r2SCAN+rVV10 run on Cs2SrZn2S4 (space group C2/m) finished: calculated energy band gap = 2.86 eV